{"compound": "N on O's site in amorphous In-Ga-Zn oxide (In:Ga:Zn = 1:3:2)", "system": "at an O site originally bonded to Ga at 1.84 Å, Zn at 1.88 Å, In at 2.22 Å", "method": "hybrid DFT (HSE06)", "remark": "a learned potential made the glass; not checked against measurements, and a related check on crystals missed; a single hole may be bound too weakly; one site in one model", "transition level below conduction band (+1/0) [eV]": 1.72, "transition level below conduction band (0/-1) [eV]": 1.40, "transition level above valence band (+1/0) [eV]": 1.22, "transition level above valence band (0/-1) [eV]": 1.54}
{"compound": "amorphous In-Ga-Zn oxide (In:Ga:Zn = 1:1:2)", "system": "H atom (neighbours Zn at 1.65 Å (which has 3 O), Zn at 2.11 Å (4 O); nearest O at 2.37 and 2.55 Å) with the most spin in its sphere at interstitial H (charge 0; as H on metal; nearest metals Zn at 1.6 Å, Zn at 2.1 Å, Zn at 2.8 Å, Zn at 3.2 Å and In at 3.3 Å)", "method": "HSE06 on r2SCAN geometries", "remark": "a learned potential made the glass; the structure isn't a minimum in HSE06; this form is never the stable one in HSE06", "isotropic ¹H hyperfine coupling [MHz]": 865, "principal ¹H hyperfine value (smallest in size) [MHz]": 863, "principal ¹H hyperfine value (middle in size) [MHz]": 865, "principal ¹H hyperfine value (largest in size) [MHz]": 866}
{"compound": "indium zinc oxide (amorphous, 1 In per 1 Zn)", "system": "In atom (bonded to 5 O; to 6 O without the defect; 2.60 Å from the defect) at an O vacancy (charge +2; the missing O was bonded to 3 In and 1 Zn; nearest metals In at 2.1 Å, Zn at 2.5 Å, In at 2.6 Å, In at 2.6 Å and In at 3.5 Å)", "method": "DFT (r2SCAN)", "remark": "not checked against measurements; a learned potential made the glass; includes a lasting rearrangement of the glass; without the cell's charged background, about 0.2 eV higher per unit of positive charge; with the core hole its sign may differ", "initial-state In 1s binding-energy shift (relative to its element's mean in the defect-free film) [eV]": -0.27, "initial-state In 1s binding-energy shift (relative to the same atom without the defect) [eV]": -0.23}
{"compound": "beta-gallium sesquioxide", "system": "complex of a fluorine dopant on an oxygen site and a gallium vacancy defect, +1 charge state, total spin 3/2, 4-fold coordinated Ga site (mean Ga–O distance 1.84 Å) and 3-fold coordinated O site (mean O–Ga distance 1.91 Å), approximate point group Cs", "method": "r2SCAN on HSE06 geometries", "remark": "the ground state is unsure", "net spin on all the F atoms [electrons]": 0.00, "net spin on all the Ga atoms [electrons]": -0.06, "net spin on all the O atoms [electrons]": 3.06}
{"compound": "CH₃C(CH)O(a) → CH₂C(CH)O(a) + H(a) on the Si-terminated (111) face of NiSi₂", "method": "RPBE//rev-vdW-DF2", "activation barrier from the adsorbed reactant [eV]": 1.32}
{"compound": "4H-carborundum", "system": "complex of a silicon-on-carbon antisite defect and the carbon self-interstitial, 4H polytype, charge 0, C1 symmetry, local vibrational mode: the 2nd highest of 3", "method": "HSE06 at r2SCAN's lattice", "remark": "may lie within the host's longitudinal optical band", "harmonic wavenumber [cm-1]": 1017}
{"compound": "clean (111) surface of copper", "system": "reaction RuO4 → RuO3* + O* at a full inhibitor layer of benzotriazole (bound by benzotriazole → C6H4N3* + ½ H2; 4.7 per nm²), less one molecule per cell,, A = 1.48 nm², P = 10 Pa", "method": "transition-state theory on optB88-vdW//r2SCAN+rVV10", "remark": "not checked against measurements; from a constrained structure, not a true saddle; its electronic state is in doubt; the adsorbed precursor is ionized, so this holds only at about one per cell; the inhibitors move aside, over an unknown barrier; the rate leaves out the wait in a deeper state, so may be far too fast; the top may be a constrained point on the way into the layer; with estimated vibrations", "log10 of the net rate per site in s⁻¹, ignoring competing reactions (150 °C)": 3.9, "log10 of the net rate per site in s⁻¹, ignoring competing reactions (250 °C)": 1.1, "log10 of the net rate per site in s⁻¹, ignoring competing reactions (350 °C)": -1.0}
{"compound": "Si adatom defect in free-standing monolayer MoSe₂ (2H phase)", "method": "rev-vdW-DF2", "remark": "the same atoms are lower as another defect; such values missed their lab check", "transition level above valence band (+1/0) [eV]": 0.72, "transition level below conduction band (+1/0) [eV]": 0.78, "transition level relative to the vacuum level (+1/0) [eV]": -4.82, "transition level above valence band (0/-1) [eV]": 1.68, "transition level below conduction band (0/-1) [eV]": -0.18, "transition level relative to the vacuum level (0/-1) [eV]": -3.86}
{"compound": "RuH(PF₃)* → Ru(PF₃)* + H* on Ru(0001)", "method": "optB88-vdW//rev-vdW-DF2", "remark": "the same calculation in rev-vdW-DF2 missed its lab check; a bond is so stretched that an adsorbate may be little more than its pieces; a ligand is bound by another atom than usual", "activation barrier from the adsorbed reactant [eV]": 0.19}
{"compound": "a-SiO₂ (4.1 OH/nm²)", "system": "C atom (in C8H25MoN4; bonded to 3 H and N; one of 8 alike) of reacted Mo(NMe2)4 (turned into C8H25MoN4 (with H from the slab, on O)), surface concentration Γ = 0.69 nm⁻²", "method": "r2SCAN on r2SCAN+rVV10 geometries", "remark": "one small patch, and a learned potential made the glass; the surface is metastable, as it has a lower form; other products may be lower", "Bader charge of C (ground state) [e]": 0.32, "Bader charge of C (with the core hole, counting its charge) [e]": -0.76, "adsorbate's gain of Bader electrons with the core hole (which overstates the charge transfer)": 0.07, "range of the initial-state C 1s shifts over the like atoms (highest less lowest) [eV]": 0.52}
{"compound": "orthorhombic LuAl", "space_group": "Pbcm, no. 57", "system": "r²SCAN geometry, c < a < b setting", "method": "hybrid DFT (HSE06)", "mean Fermi velocity [×10⁵ m/s]": 3.65}
{"compound": "cubic columbium", "space_group": "Im-3m, no. 229", "system": "(100) cleavage, bulk interplanar distance at the cut d = 1.65 Å", "method": "DFT (r2SCAN)", "traction (at a rigid opening of 1.4 Å) [GPa]": 18.6, "traction (at a rigid opening of 1.9 Å) [GPa]": 12.4, "traction (at a rigid opening of 2.6 Å) [GPa]": 7.10, "traction (at a rigid opening of 3.6 Å) [GPa]": 2.74}
{"compound": "amorphous In-Ga-Zn-O (In:Ga:Zn = 5:1:6)", "system": "O atom (bonded to 2 In, 1 Ga and 1 Zn; 2.48 Å from the defect) at interstitial H (charge +1; as a hydroxyl; nearest metals Zn at 2.2 Å, Zn at 2.5 Å, In at 2.6 Å, In at 2.7 Å and Ga at 2.9 Å)", "method": "HSE06 on r2SCAN geometries", "remark": "such values missed their lab check; a learned potential made the glass", "quadrupole coupling C_Q of ¹⁷O [MHz]": -3.10}
{"compound": "am-Al₂O₃ with 7.2 F per nm² of surface", "system": "reaction Al(CO)2* + 3 F* → Al vacancy + AlF3(CO)2(g) at a top Al atom (originally bonded to 2 O and 2 F), 1.11 nm² supercell", "method": "HSE06-D3(BJ)//r2SCAN+rVV10", "remark": "not checked against measurements; a state may be metastable; one patch of a glass that a learned potential made; the surface is metastable, as it has a lower form", "desorption energy of the etch product [eV]": 1.84}
{"compound": "gaseous TiCl4(NH3)", "system": "name: amminetetrachlorotitanium", "method": "B2GP-PLYP-D3(BJ)//ωB97X-D3(BJ)", "remark": "not checked against measurements", "vertical ionization energy [eV]": 10.80, "adiabatic ionization energy [eV]": 9.83, "vertical electron affinity [eV]": 1.89, "adiabatic electron affinity [eV]": 2.43, "anion vertical detachment energy [eV]": 2.80}
{"compound": "free-standing TiO₂(101) thin film (rutile, P42/mnm, 6 cation layers)", "system": "2×1 slab, coverage of 7 H₂O per 50 Å² on each face", "method": "LDA on r2SCAN+rVV10 geometries", "remark": "not checked against measurements; these methods wrongly put other TiO2 phases below rutile", "energy relative to the bulk rutile (P42/mnm) phase and free H2O at 0 K [meV per cation]": -418.7}
{"compound": "amorphous InGaZnO4 (cooled at 270 K/ps)", "system": "In atom (neighbours O at 2.05, 2.10, 2.10, 2.18 and 2.35 Å; H at 2.30 Å; nearest metal Zn at 3.15 Å; 2.3 Å from the defect) at interstitial H (charge 0; as H on metal; nearest metals Zn at 1.8 Å, Zn at 2.0 Å, In at 2.3 Å, Ga at 2.7 Å and Ga at 3.1 Å)", "method": "HSE06 on r2SCAN geometries", "remark": "a learned potential made the glass; this method's Ga and In couplings were 30 to 70% too small in two measured radicals; the isotropic part lacks core polarization; this form is never the stable one in HSE06", "isotropic ¹¹⁵In hyperfine coupling [MHz]": -138, "principal ¹¹⁵In hyperfine value (smallest in size) [MHz]": -136, "principal ¹¹⁵In hyperfine value (middle in size) [MHz]": -136, "principal ¹¹⁵In hyperfine value (largest in size) [MHz]": -142}
{"compound": "rhombohedral LaRh₃", "space_group": "R-3m, no. 166", "system": "r2SCAN-relaxed structure", "method": "r2SCAN + SOC + Boltzmann transport with a constant mean free path", "remark": "not checked against measurements", "transverse orbital magnetoresistance Δρ/ρ (averaged over three axes, with field times mean free path at 100 T nm) [%]": 2.5, "transverse orbital magnetoresistance Δρ/ρ (averaged over three axes, with field times mean free path at 1000 T nm) [%]": 62, "longitudinal orbital magnetoresistance Δρ/ρ (averaged over three axes, with field times mean free path at 100 T nm) [%]": 1.0, "longitudinal orbital magnetoresistance Δρ/ρ (averaged over three axes, with field times mean free path at 1000 T nm) [%]": 20}
{"compound": "monoclinic HfO₂(-111) hydroxylated to 2.3 bridged and 2.3 terminal OH groups/nm²", "system": "F atom (in ClF, which has no bond to the surface; bonded to Cl; accepting an H bond from O) of reacted ClF3 (split into ClF2 (on Hf) and F (on Hf)), surface concentration Γ = 0.76 nm⁻²", "method": "r2SCAN ΔSCF on r2SCAN+rVV10 geometries", "remark": "not checked against measurements; other products may be lower; less sure, as electrons probably drifted into a level that the hole pulls down", "core-level F 1s binding-energy shift (relative to F bonded to Cl in gaseous ClF3, the mean over its unlike such atoms) [eV]": -2.84, "final-state (screening) part of the F 1s shift (relative to F bonded to Cl in gaseous ClF3, the mean over its unlike such atoms) [eV]": -1.63}
{"compound": "individual Na atom on a free-standing graphene membrane with one C vacancy, its 3 undercoordinated neighbours replaced by N", "method": "rev-vdW-DF2 on r2SCAN+rVV10 geometries", "remark": "not checked against measurements", "barrier to pass through the sheet from where it lands [eV]": 4.36}
{"compound": "Ru substituting for Cu in amorphous Cu₅₀Zr₅₀", "system": "averaged over sites", "method": "DFT (r2SCAN)", "remark": "a learned potential made the glass", "magnetic moment of Ru [μB]": 0.0, "distance from Ru to its nearest atom [Å]": 2.55}
{"compound": "clean (110) surface of molybdenum", "system": "trimethylindium adsorbed on a full inhibitor layer of aniline (bound by aniline → C6H6N* + ½ H2; 2.6 per nm²), surface cell area 1.54 nm²", "method": "transition-state theory on optB88-vdW//r2SCAN+rVV10", "remark": "not checked against measurements; its electronic state is in doubt; with estimated vibrations", "Arrhenius activation energy of molecular desorption (250 °C) [eV]": 0.72, "log10 of the rate constant of molecular desorption in s⁻¹ (150 °C)": 7.7, "log10 of the rate constant of molecular desorption in s⁻¹ (250 °C)": 9.4, "log10 of the rate constant of molecular desorption in s⁻¹ (350 °C)": 10.5}
{"compound": "diamond-cubic germanium", "space_group": "Fd-3m, no. 227", "system": "fluorine interstitial defect, charge state -1, free-carrier scattering neglected, defect concentration 1 × 10²⁰ cm⁻³", "method": "PBEsol (partly with r2SCAN force constants) + T-matrix and Boltzmann transport", "remark": "the same calculation in r2SCAN missed its lab check on dopants that give free carriers; the host's gap nearly or wholly closes in this functional", "mean phonon-defect scattering rate from the force-constant change alone (0.5 THz) [ns⁻¹]": 0.0076, "mean phonon-defect scattering rate from the force-constant change alone (1 THz) [ns⁻¹]": 0.17, "mean phonon-defect scattering rate from the force-constant change alone (1.5 THz) [ns⁻¹]": 8.9, "mean phonon-defect scattering rate from the force-constant change alone (2 THz) [ns⁻¹]": 53, "mean phonon-defect scattering rate from the force-constant change alone (3 THz) [ns⁻¹]": 27, "mean phonon-defect scattering rate from the force-constant change alone (4 THz) [ns⁻¹]": 4.2}
{"compound": "regular silicon-silicon bond near the interface of SiO₂ on Si₀.₇₅Ge₀.₂₅(001) biaxially strained to match silicon", "system": "1.6 Å into the Si0.75Ge0.25 from interface 1, total charge 0, reaction: among the atoms of Si-Si + H2O, a step that breaks Si-Si and O-H and forms Si-O, Si-H and Si-O", "method": "r2SCAN+rVV10", "remark": "one path at one site in one model; not checked against measurements", "reaction energy (final less initial state) [eV]": 0.26}
{"compound": "adatom of O on free-standing monolayer MoS2 (2H) under 2% biaxial compression", "method": "dielectric-dependent range-separated hybrid r2SCAN", "most stable charge with Fermi level in mid gap [e]": 0.00, "highest stable charge [e]": 0.00, "lowest stable charge [e]": -1}
{"compound": "thermal atomic layer deposition of WSi₂ from WCl₅ followed by Si₃H₈ on the Si-terminated (112) surface of tetragonal WSi₂", "system": "doses: 10 Pa for 2 s then 100 Pa for 10 s, with 5 s purges", "method": "a mean-field microkinetic model on rev-vdW-DF2 (worse than guessing on published processes)", "remark": "this model missed its lab check; some by-products' volatility is assumed; saturation is unsure, as dense layers rebuild the surface; no growth of WSi2; that may be false, as this functional puts deposition too far uphill", "net Si growth per cycle (100 °C) [atoms/nm²]": 0.00, "net W growth per cycle (100 °C) [atoms/nm²]": 0.00, "net Si growth per cycle (200 °C) [atoms/nm²]": 0.00, "net W growth per cycle (200 °C) [atoms/nm²]": 0.00}
{"compound": "bare TiN(100) following fluorine adsorption, 1.4 × 10¹⁴ cm⁻² F added", "system": "0.71 nm² supercell", "method": "r2SCAN+rVV10", "remark": "from a provisional projection", "mean F-Ti ICOHP (added F bonded to 1 Ti) [eV]": -5.68, "mean F-Ti bond order ICOBI (added F bonded to 1 Ti)": 0.79}
{"compound": "orthorhombic ScNiGe", "space_group": "Pnma, no. 62", "system": "r²SCAN geometry, b < a < c setting", "method": "r2SCAN + Boltzmann transport with a constant mean free path", "remark": "this method missed its lab check; so anisotropic that a polycrystal's value can lie far from the mean", "ordinary weak-field Hall coefficient at 295 K (negative if electron-like) (field along a) [×10⁻¹⁰ m³/C]": 3.66, "ordinary weak-field Hall coefficient at 295 K (negative if electron-like) (field along b) [×10⁻¹⁰ m³/C]": 2.67, "ordinary weak-field Hall coefficient at 295 K (negative if electron-like) (field along c) [×10⁻¹⁰ m³/C]": 2.15, "ordinary weak-field Hall coefficient at 295 K (negative if electron-like) (averaged over directions) [×10⁻¹⁰ m³/C]": 2.83}
{"compound": "cubic BAs", "space_group": "F-43m", "system": "W on B's site, charge -1, W relaxed off the site, like an interstitial beside a vacancy, no free-carrier scattering, 1e20 defects/cm³", "method": "PBEsol (partly with r2SCAN force constants) + T-matrix and Boltzmann transport", "remark": "the same calculation in r2SCAN missed its lab check on dopants that give free carriers; rough, as its electronic state depends on the k-points; sensitive to a small gap between the defect's levels", "mean phonon-defect scattering rate (1.5 THz) [ns⁻¹]": 10, "mean phonon-defect scattering rate (2 THz) [ns⁻¹]": 260, "mean phonon-defect scattering rate (3 THz) [ns⁻¹]": 210, "mean phonon-defect scattering rate (4 THz) [ns⁻¹]": 180, "mean phonon-defect scattering rate (6 THz) [ns⁻¹]": 170, "mean phonon-defect scattering rate (8 THz) [ns⁻¹]": 120}
{"compound": "isolated neutral P–W diatomic system", "system": "lowest-energy state found, separate α and β spatial orbitals", "method": "scalar-relativistic r2SCAN", "expectation value of S² (0.25 Å apart)": 0.75, "expectation value of S² (0.3 Å apart)": 0.75, "expectation value of S² (0.35 Å apart)": 0.76, "expectation value of S² (0.4 Å apart)": 0.76, "expectation value of S² (0.45 Å apart)": 0.75, "expectation value of S² (0.5 Å apart)": 0.75}
{"compound": "organosilicate glass (SiCOH) with CH2 as a quarter of its bridges (modelled as Si32C16O48H32)", "system": "one Ar atom", "method": "transition-state theory on r2SCAN on r2SCAN+rVV10 geometries", "remark": "not checked against measurements; the glass is a bond-switching model; uncertain by an order of magnitude or more; a real film may be far more permeable", "log10 of the permeability in mol/(m s Pa) (dilute gas, 200 °C, median over 5 cells)": -22.9, "log10 of the permeability in mol/(m s Pa) (dilute gas, 400 °C, median over 5 cells)": -20.1}
{"compound": "electron-impact cracking of BOF gas to BF⁺ + O + 2e⁻", "method": "PBE0-D3(BJ)//ωB97X-D3(BJ)", "remark": "not checked against measurements", "thermochemical threshold energy at 0 K [eV]": 18.30}